First-principles data

TM predicts that AlB2N3 [Imm2, No. 44] has a volume of 7.2 Å³ per atom. MGGAC gives BaSrTe2 [P4/mmm, No. 123] (-1% uniaxial strain along [001]) a calculated smallest direct gap of 2.422 eV.